Simulation summary

Calculations on the (11-20) Mg2HgZn2Te5 surface [R3m, No. 160] (slab thickness = 4.5 Å) with GGA-PBE yield an ionization potential (IP) of 5.55 eV.